DFT results

According to DFT-HSE06, a F–La defect pair (F_O–La_Zr) in ordered Hf0.5Zr0.5O2 in Pc (polar orthorhombic phase, Hf and Zr in alternate (001) planes, charge +1, spin 1/2, on the O site with 2 Hf and 1 Zr at a mean 2.11 Å, about C1 symmetry, nucleus: Hf with 7 O at 2.02 to 2.27 Å, 4.02 Å from the atom with the most spin) (remark: a lower, rearranged state exists; the isotropic part lacks core polarization) has an isotropic hyperfine coupling constant of ¹⁷⁷Hf of 14.8 MHz and a ¹⁷⁷Hf anisotropic hyperfine parameter b (A∥ = a + 2b) of 5.09 MHz. At the DFT-PBEsol level, Nd/Al co-doped BaTiO3 perovskite (4 Nd replacing Ba and 4 Al replacing Ti per 8 f.u.) (monoclinic Cc, single special quasirandom structure at zero stress, pseudocubic axes a ≤ b ≤ c) (remark: not checked against measurements; includes local shifts around the defects) shows an average polar displacement of Ti along a of 0.002 Å, a mean Ti polar displacement ⟨ub⟩ of 0.002 Å, a c component of the average Ti polar displacement of 0.007 Å and an ionic contribution to the polarization based on formal charges of 1.9 μC/cm². According to r2SCAN with semicore states, an O atom (bonded to 1 In and 2 Ga at 1.84 to 2.29 Å) in a-In–Ga–Zn–O with cation ratio In:Ga:Zn = 2:3:1 (pristine, quenched model 7) (remark: such values missed their lab check; a learned potential made the glass) has a ¹⁷O C_Q of 5.61 MHz. At the PBEsol on r2SCAN+rVV10 geometries level, a shorted capacitor of polar (Pca21) Hf0.5Zr0.5O2 (001) between N-ended TiN(111) electrodes (8 cation planes thick, ordered alloy, rock-salt TiN strained to fit the film, abrupt single-domain model, polarization counted from cubic fluorite, with 1/2 O added for each outermost cation at its top interface) (remark: not checked against measurements; an electrode reconstructed) shows an up-minus-down polarization difference in n-type SBH, averaged over both electrodes of -1.22 eV and an up-polarity energy with respect to down polarity of 0.93 J/m2. At the DFT-r2SCAN level, a Hf–vacancy defect pair (Hf_In–V_O) in bixbyite indium(III) oxide (indium site having 6 oxygen neighbours, mean distance 2.19 Å, excess of spin-up over spin-down worth 1 μB at charge +2 and 0 μB at charge +1) (remark: the pair isn't bound at some charges) shows a configuration coordinate displacement ΔQ for the +2/+1 transition of 3.56 amu^½ Å and a peak atomic displacement for the +2/+1 charge-state pair of 0.20 Å. According to HSE06 on r2SCAN geometries, an In atom (bonded to 5 O; 3.12 Å from the defect) at interstitial H (charge -1; as H on metal; nearest metals Ga at 1.6 Å, Ga at 2.1 Å, In at 3.1 Å, Ga at 3.3 Å and Ga at 3.4 Å) in a-In–Ga–Zn–O with cation ratio In:Ga:Zn = 1:4:1 (remark: such values missed their lab check, which had only other elements; a learned potential made the glass; usually not the lowest form at this charge; includes a lasting rearrangement of the glass) has a ¹¹⁵In NMR quadrupolar coupling parameter C_Q of 121 MHz. According to RPBE on rescaled PBEsol geometries, adsorbed B* on the (0001) facet of Ru (ruthenium) in P63/mmc (B at the square-microfacet, close-packed A step of an unreconstructed (01-19) surface (A and B steps alternate, terraces 10.5 Å wide on average), one B per 8.1 Å of step edge, with 2 Ru neighbours at the step foot and 2 at the step edge) (remark: not checked against measurements) has an energy relative to the most stable terrace site of -0.71 eV. At the r2SCAN on r2SCAN+rVV10 geometries level, an F atom (bonded to B; accepting an H bond from N; one of 3 alike) of intact adsorbed BF3 on TiN(111), with a full layer of NH in the places of the next N (coverage 1.08 per nm²) (remark: an idealized termination) shows a ground-state partial charge on F from Bader analysis of -0.85 e, a Bader atomic charge q(F) in the core-hole final state, hole charge counted of -0.03 e, an extra electrons in the adsorbate's Bader volumes with the core hole relative to the ground state (overestimate of charge transfer) of 0.20 and a range of initial-state F 1s core-level shifts among like atoms (max − min) of 0.13 eV. According to HISS, an interface-adjacent O interstitial in the Al2O3/GaN(0001) heterostructure (5.4 Å into the GaN from interface 2, the N face, (000-1), of GaN against Al2O3, bonded to 4 Ga at charge +2, bonded to 2 Ga + 1 N at charge 0) (remark: one site in one model; includes a wider rearrangement of the stack; the defect moves or rebonds away from this site; the same calculation in HSE06 missed its lab check) has a (+2/+1) charge transition level above the VBM of GaN of 1.75 eV and a (+1/0) charge transition level above the VBM of GaN of 2.10 eV. According to HSE06 ΔSCF on r2SCAN geometries, an O atom (neighbours In at 2.04 Å (which has 4 O), In at 2.11 Å (5 O), In at 2.30 Å (5 O), In at 2.35 Å (6 O); 2.62 Å from the defect) at an O vacancy holding one H (charge +1; as H on metal; the missing O was bonded to 3 In and 1 Zn; nearest metals In at 1.9 Å, In at 2.3 Å, In at 2.3 Å, Zn at 2.7 Å and In at 3.3 Å) in In-Zn-O in the amorphous phase (In:Zn at. ratio 2:1) (remark: not checked against measurements; a learned potential made the glass; without the cell's charged background, about 0.2 eV higher per unit of positive charge) has an O 1s binding energy relative to the average for oxygen in the defect-free film of 0.16 eV. At the HSE06 on r2SCAN geometries level, InN:O (P63mc, [O] = 2.0×10²¹ cm⁻³, 6.25% of N sites) (without spin-orbit coupling, periodic arrangement of neutral dopant atoms, undoped bulk r2SCAN cell dimensions) (remark: this method missed its lab check) shows a calculated band-gap change ΔEg for jellium electron doping of the pure host to the same carrier concentration of -0.182 eV, a blue shift of the absorption edge of the undoped host at the same electron concentration in jellium of 2.281 eV, an optical effective mass of the undoped host with the same number of electrons added in a jellium background of 0.514 m_0 and an unscreened plasma energy Ep of the undoped host with an equal conduction-electron density on a uniform positive background of 2.32 eV. According to r2SCAN+rVV10, one He atom in vitreous LaAlO3 (at one cell's bottleneck, in a ring of 2 Al, 2 La and 4 O atoms, centred 1.79 Å from the nearest atom of the undisturbed glass, closest contact He to O 2.08 Å) (remark: a learned potential made the glass) has a length of the jump through the saddle point of 6.0 Å, a maximum host-atom displacement between the endpoints of the migration step of 0.2 Å, an Em of that single hop from its higher-energy site (coarser settings) of 0.50 eV and a barrier height of that single hop above the lower of its two minima, at coarser numerical settings of 0.89 eV. At the DFT-HSE06 level, a Si vacancy with added H near the interface of SiO2 on Si0.75Ge0.25(001) strained to Si (3.5 Å deep in Si0.75Ge0.25, measured from interface 1) (remark: one site in one model; a nearby site is lower; a lower state of another sort isn't counted; includes a wider rearrangement of the stack; the defect moves or rebonds away from this site; not checked against measurements) shows a passivation reaction energy relative to H2 molecules, with the Fermi level at Si0.75Ge0.25 midgap (negative if exothermic) of -1.42 eV. According to DFT-r2SCAN, an O atom (neighbours Ga at 1.80 Å (which has 4 O), Ga at 1.89 Å (5 O), In at 2.13 Å (6 O); 3.46 Å from the defect) at an O vacancy holding one H (charge +1; as H on metal; the missing O was bonded to 1 In, 2 Ga and 1 Zn; nearest metals Ga at 1.8 Å, Zn at 1.8 Å, In at 2.2 Å, Ga at 2.9 Å and In at 3.7 Å) in amorphous In-Ga-Zn oxide (In:Ga:Zn = 2:1:1) (remark: such values missed their lab check; a learned potential made the glass) has a ¹⁷O C_Q of 4.41 MHz and an electric-field-gradient (EFG) asymmetry η of 0.59. At the PW6B95-D3(BJ)//ωB97X-D3(BJ) level, the gas-phase ligand exchange Co(acac)2 + SiH2I2 → Co(acac)I + SiH2IOC(CH3)(CHC(CH3)(O)) (acac: acetylacetonate) (remark: not checked against measurements) shows a transition-state enthalpy (298 K, quartet, step 1 of 2) relative to infinitely separated reactants of -1.6 kJ/mol. According to r2SCAN+rVV10, the band of the Mo-O stretch of O bonded to Ga and Mo (mixed with the Ga-O stretch of O bonded to Ga and Mo; one mode per cell) at the reacting site after the step O-H* + MoO2Cl2 → O-MoO2Cl* + HCl on saturated GaAs(110) with one Ga–OH bond per topmost Ga and one As–H bond per topmost As (1.4 nm² supercell) (remark: the product may have lower forms) has a harmonic frequency ω of 872 cm-1 and a harmonic frequency with H replaced by D of 869 cm-1. According to transition-state theory with Eckart tunneling on ωB97M-V//ωB97X-D3(BJ), the gas-phase conversion of In(CH3)2(NH2) to In(CH3)(NH2)2 via protonolysis by NH3 with release of CH4 (remark: this method missed its lab check on rates) has a log₁₀[k∞(100 °C)/(cm³ molec⁻¹ s⁻¹)] of -26.0, a log₁₀[k∞(200 °C)/(cm³ molec⁻¹ s⁻¹)] of -23.6, a log₁₀[k∞(300 °C)/(cm³ molec⁻¹ s⁻¹)] of -21.8 and a log₁₀[k∞(400 °C)/(cm³ molec⁻¹ s⁻¹)] of -20.5. At the DD-RSH-CAM level, Be incorporated on the Ge sublattice (Be_Ge) in rutile germania in P42/mnm shows a nearest-neighbour Be–O distance, charge state 0 of 1.58 Å, an off-centre displacement of the Be atom at charge 0 of 0.82 Å, a nearest-neighbour Be–O distance, charge state -2 of 1.86 Å and an off-centre displacement of the Be atom at charge -2 of 0.03 Å. According to r2SCAN+rVV10, the reaction La-O + H2O → La-OH + H-O of one molecule with one La-O bond in amorphous La2Hf2O7 (at one 2.5 Å bond picked for a low product, with the attacked La bonded to 7 O, and the leaving O to 2 Hf and 1 La at angles of 105° and 108° to the bond) (remark: a learned potential made the glass; other bonds change too; the attacked bond doesn't fully break; the energy may include a settling of the glass) has a zero-point correction to ETS, with the free gas and the empty glass as reference of 0.00 eV and a change in zero-point energy on reaction (from the free molecule and the empty glass) of 0.11 eV. At the rev-vdW-DF2 level, the surface reaction SiHCl3* → SiHCl2* + Cl* on the silicon-terminated (111) face of C54-phase TiSi2 at an initial C6H6 coverage of 1.7 per nm² (1.82 nm² surface supercell) (remark: not checked against measurements; an adsorbed state may be short-lived) shows an energy change of the surface reaction, each species adsorbed on its own of -0.72 eV. According to transition-state theory with Eckart tunneling on ωB97M-V//ωB97X-D3(BJ), the bimolecular gas-phase O-transfer step from NiCl2 + N2O to NiOCl2 + N2 (remark: this method missed its lab check on rates; needs a change of spin, so may be far slower; a path in another spin may be far faster; a far lower saddle may exist) has a log10 of the reaction probability per collision (100 °C, quintet path, high-pressure limit) of -38.5, a log10 of the reaction probability per collision (200 °C, quintet path, high-pressure limit) of -30.6, a log10 of the reaction probability per collision (300 °C, quintet path, high-pressure limit) of -25.5 and a log10 of the reaction probability per collision (400 °C, quintet path, high-pressure limit) of -21.9. According to PBE0-D3(BJ) on r2SCAN+rVV10 geometries, the reaction Si-C + HBr → Si-Br + H-C of one molecule with one Si-C bond in SiOCN (amorphous, 11 at% H, model formula Si40O40N18C10H14) (mean of representative bonds, n = 3) (remark: barely checked against measurements; the glass is a bond-switching model; probably about 0.2 eV too low, to judge by coupled cluster on molecules; many such bonds gave no path; at some sites a higher saddle may lie on the way) has a relative TS energy ΔETS (w.r.t. the gas-phase reactant and guest-free glass) of 1.86 eV and a barrier height from the molecule's lowest-energy configuration adjacent to the bond of 2.49 eV. According to r2SCAN+rVV10, an m-HfO2 (111) slab in vacuum (P21/c, 6 cation layers) (2 Hf of the second cation layer replaced by Gd, with 1 O vacancy, per 49 Å² cell, no adsorbates) (remark: this method missed its lab check) has a segregation energy (mid-film reference, negative values favorable) of -0.608 eV per Gd. According to r2SCAN+rVV10, a Bi adatom on Fe(100) (remark: this method missed its lab check on metal adatoms) has an adsorption energy relative to the free atom (negative = bound) of -4.039 eV.